formula, space group, system, functional, result
ordered Ta0.5Nb0.5C(110), P4/mmm, slab thickness = 4.4 Å, DFT (PBEsol), mean nearest-neighbour (NN) spacing 2.135 Å; height difference between the highest and lowest nuclei in the film 2.293 Å; shortest interatomic contact 2.117 Å
AlPt, -, "(001)-cut slab, approx. thickness 7 Å, Ni instead of the outermost Al", DFT (PBEsol), mean nearest-neighbour (NN) spacing 2.508 Å; vertical distance between the top and bottom atoms 5.346 Å; substituent–host NN distance in the slab 2.547 Å
BiAuAsCl, R3m, "atomically thin sheet, layer count 2", PBE+D3(BJ), mean nearest-neighbour (NN) spacing 2.758 Å; vertical distance between the top and bottom atoms 12.94 Å; average interlayer distance d 7.794 Å
B20 nickel monosilicide(001), P213, slab thickness = 4.5 Å, DFT (PBEsol), mean nearest-neighbour (NN) spacing 2.270 Å; height difference between the highest and lowest nuclei in the film 2.816 Å; shortest interatomic contact 2.252 Å